Task: estimate the r2SCAN, with independent particles result for orthorhombic WMoAl2B2 (tungsten molybdenum aluminum boride) (Amm2).
Answer: Im(ñ) of the film at 365 nm 2.45 and optical constant n of the film at a wavelength of 365 nm 3.95

Q: What does r2SCAN give for hexagonal V3B7 (vanadium boride) (P6/m)?
A: The incompressibility is 274 GPa.

Task: estimate the PBEsol, harmonic result for monoclinic Ti2GaNi4Li5O12 (C2).
Answer: lowest Γ-point optical phonon frequency (PBEsol, negative if imaginary) 117 cm-1, highest Γ-point phonon frequency without LO-TO splitting (PBEsol) 663 cm-1, lowest cell-doubling zone-boundary phonon frequency from PBEsol (imaginary frequencies given as negative) 66 cm-1, most negative phonon frequency (PBEsol, 0 if no imaginary modes) 0 cm-1, PBEsol highest phonon frequency ω_max 664 cm-1 and average phonon frequency (PBEsol) 349 cm-1

Q: What does r2SCAN give for trigonal Mn-Co-Ni compound Mn3Co2Ni (P-3m1)?
A: The formation energy from the elements is -0.20 eV/atom.

Q: What does r2SCAN give for orthorhombic MoON (Pmmn)?
A: The total magnetic moment per atom is 0.00 μ_B/atom.

Q: What does r2SCAN give for the (110) facet of monoclinic AcInBiSb (actinium indium bismuth antimonide) (P21/m)?
A: The specific surface energy is 0.57 J/m^2.

Task: estimate the r2SCAN result for CoNi2 (Immm).
Answer: incompressibility 223 GPa

Q: What does PBEsol give for orthorhombic LiK2AsO4 (P212121)?
A: The formation energy from the elements is -1.82 eV/atom.

Q: What does r2SCAN+rVV10 give for hexagonal Mg3BiN (magnesium bismuth nitride) (P63/mmc) (remark: the magnetic order is undecided)?
A: The highest magnetic moment on any atom is 0.06 μ_B, the magnetisation μ_0M is 0.01 T and the Fermi-level spin polarization magnitude is 52 %.

Q: What does r2SCAN give for monoclinic ordered Hg0.375Zn0.625Se (Pm)?
A: The total magnetic moment per atom is 0.00 μ_B/atom.

Task: estimate the r2SCAN result for hexagonal Li-Pd-Pt compound Li5Pd4Pt (P-6m2).
Answer: calculated density 7.96 g/cm3, E_compound − E_competing phases 4 meV/atom, cohesive energy 3.45 eV/atom and DOS(E_F) 0.29 per eV per atom

Q: What does r2SCAN give for monoclinic K4ZrTe4 (potassium zirconium telluride) (P21/c)?
A: The shear modulus is 6 GPa and the Young's modulus is 15 GPa.

Q: What does r2SCAN give for the (031) facet of orthorhombic Pb3Ce4Zr3O20 (lead cerium zirconium oxide) (Pmm2) (remark: may be polar)?
A: The specific surface energy is 0.93 J/m^2.

Q: What does r2SCAN+U give for orthorhombic Pd2TiO6 (palladium titanium oxide) (Pnnm)?
A: The calculated density is 6.24 g/cm3.

Q: What does r2SCAN+U+rVV10 give for orthorhombic BeTiCl4 (beryllium titanium chloride) (Cmcm)?
A: The calculated smallest direct gap is 2.19 eV.

Q: What does Boltzmann equation in the hybrid HSE06 give for tetragonal GaSr2BaO4F (I4/mcm)?
A: The κ_C/(κ_P + κ_C) at 300 K (phonon BTE, HSE06) is 18.00 %, the lattice thermal conductivity anisotropy κ_max/κ_min at 300 K (HSE06) is 1.1, the HSE06 lattice thermal conductivity along the least conductive direction at 300 K is 2.26 W/m-K, the mean relative phonon linewidth at 300 K (HSE06) is 3.0 % and the HSE06-BTE ⟨κ_l⟩ at 300 K is 2.33 W/m-K.